{"formula": "gas-phase reaction Ru(chd)(CO)2 + SiH3OH → RuH(OSiH3)(chd)(CO)2", "case": "second reactant: a molecular model of a lone silanol, in its smallest model; surface modeled: silica; chd: 1,3-cyclohexadiene", "xc": "ωB97X-D3(BJ)", "Hirshfeld charge on the Ru in the first reactant [e]": 0.30, "H-O distance (reacting bond in the second reactant) [Å]": 0.96, "H-O Mayer bond order (reacting bond in the second reactant)": 0.94}
{"formula": "the gas-phase oxidative addition Ru(CH2CHCHCH2)(CO)2 + HI → RuH(CH2CHCHCH2)I(CO)2", "xc": "ωB97X-D3(BJ)", "Hirshfeld charge on the Ru in the first reactant [e]": 0.31, "I-H distance (reacting bond in the second reactant) [Å]": 1.61, "I-H Mayer bond order (reacting bond in the second reactant)": 0.99, "Hirshfeld charge on the I in the second reactant [e]": -0.06}
{"formula": "gas-phase oxidative addition Ru(CH3)Cp(CO) + HI → RuH(CH3)CpI(CO)", "xc": "ωB97X-D3(BJ)", "Hirshfeld charge on the Ru in the first reactant [e]": 0.32, "I-H distance (reacting bond in the second reactant) [Å]": 1.61, "I-H Mayer bond order (reacting bond in the second reactant)": 0.99, "Hirshfeld charge on the I in the second reactant [e]": -0.06}
{"formula": "the gas-phase oxidative addition Ru(acac)2(CO) + H2 → RuH2(acac)2(CO)", "case": "acac: acetylacetonate", "xc": "ωB97X-D3(BJ)", "Hirshfeld charge on the Ru in the first reactant [e]": 0.49, "H-H distance (reacting bond in the second reactant) [Å]": 0.76, "H-H Mayer bond order (reacting bond in the second reactant)": 1.00}
{"formula": "gas-phase oxidative addition Ru(PhEt) + Si2H6 → Ru(PhEt)(SiH3)2", "case": "PhEt: ethylbenzene", "xc": "ωB97X-V", "Hirshfeld charge on the Ru in the first reactant [e]": 0.20}
{"formula": "gas-phase reaction RuO4 + Si(OH)(NH2)3 → RuO3(OSi(NH2)3)(OH)", "case": "second reactant: a molecular model of a silanol on nitride; surface modeled: silicon nitride", "xc": "ωB97X-D3(BJ)", "Hirshfeld charge on the Ru in the first reactant [e]": 1.07, "H-O distance (reacting bond in the second reactant) [Å]": 0.96, "H-O Mayer bond order (reacting bond in the second reactant)": 0.94}
{"formula": "gas-phase reaction Ru(C6H6) + C6H5OH → RuH(OC6H5)(C6H6)", "case": "second reactant: a molecular model of a phenolic hydroxyl; surface modeled: an oxidised carbon mask, or a resist", "xc": "ωB97X-V", "Hirshfeld charge on the Ru in the first reactant [e]": 0.20}
{"formula": "vapor-phase oxidative addition (OA) step Ru(CO)3 + HCl → RuHCl(CO)3", "xc": "ωB97X-D3(BJ)", "Hirshfeld charge on the Ru in the first reactant [e]": 0.20, "Cl-H distance (reacting bond in the second reactant) [Å]": 1.28, "Cl-H Mayer bond order (reacting bond in the second reactant)": 0.99, "Hirshfeld charge on the Cl in the second reactant [e]": -0.13}
{"formula": "gas-phase oxidative addition Ru(C2H5)Cp(CO) + NH3 → RuH(C2H5)(NH2)Cp(CO)", "xc": "ωB97X-D3(BJ)", "Hirshfeld charge on the Ru in the first reactant [e]": 0.29, "N-H distance (reacting bond in the second reactant) [Å]": 1.01, "N-H Mayer bond order (reacting bond in the second reactant)": 1.00, "Hirshfeld charge on the N in the second reactant [e]": -0.33}
{"formula": "gas-phase reaction Ru(C6H6) + Si(NH2)4 → RuH(NHSi(NH2)3)(C6H6)", "case": "second reactant: a molecular model of an amino group; surface modeled: silicon nitride", "xc": "ωB97X-V", "Hirshfeld charge on the Ru in the first reactant [e]": 0.20}
{"formula": "gas-phase oxidative addition Ru(chd)(CO)2 + H2O → RuH(chd)(OH)(CO)2", "case": "chd: 1,3-cyclohexadiene", "xc": "ωB97X-D3(BJ)", "Hirshfeld charge on the Ru in the first reactant [e]": 0.30, "O-H distance (reacting bond in the second reactant) [Å]": 0.96, "O-H Mayer bond order (reacting bond in the second reactant)": 1.00, "Hirshfeld charge on the O in the second reactant [e]": -0.33}
{"formula": "gas-phase reaction RuO4 + SiH(OSiH3)3 → RuH(O)3(OSi(OSiH3)3)", "case": "second reactant: a molecular model of a hydride; surface modeled: silica", "xc": "ωB97X-D3(BJ)", "Hirshfeld charge on the Ru in the first reactant [e]": 1.07, "Si-H distance (reacting bond in the second reactant) [Å]": 1.47, "Si-H Mayer bond order (reacting bond in the second reactant)": 0.97, "Hirshfeld charge on the Si at the reaction site in the second reactant [e]": 0.56}
{"formula": "gas-phase reaction Ru(chd)(CO)2 + Si(NH2)(OSiH3)3 → RuH(NHSi(OSiH3)3)(chd)(CO)2", "case": "second reactant: a molecular model of an amino group on oxide; surface modeled: silicon oxynitride; chd: 1,3-cyclohexadiene", "xc": "ωB97X-D3(BJ)", "Hirshfeld charge on the Ru in the first reactant [e]": 0.30, "H-N distance (reacting bond in the second reactant) [Å]": 1.01, "H-N Mayer bond order (reacting bond in the second reactant)": 0.93}
{"formula": "the gas-phase addition RuO4 + NH3 → RuO3(NH2)(OH)", "xc": "ωB97X-D3(BJ)", "Hirshfeld charge on the Ru in the first reactant [e]": 1.07, "H-N distance (reacting bond in the second reactant) [Å]": 1.01, "H-N Mayer bond order (reacting bond in the second reactant)": 1.00}
{"formula": "gas-phase oxidative addition Ru(PhEt) + H2 → RuH2(PhEt)", "case": "PhEt: ethylbenzene", "xc": "ωB97X-V", "Hirshfeld charge on the Ru in the first reactant [e]": 0.20}
{"formula": "oxidative addition reaction [Ru(tmm)(CO)2] + SiH2Cl2 → [RuH(SiHCl2)(tmm)(CO)2] in the gas phase", "case": "tmm: trimethylenemethane", "xc": "ωB97X-D3(BJ)", "Hirshfeld charge on the Ru in the first reactant [e]": 0.34, "Si-H distance (reacting bond in the second reactant) [Å]": 1.47, "Si-H Mayer bond order (reacting bond in the second reactant)": 0.94, "Hirshfeld charge on the Si in the second reactant [e]": 0.35}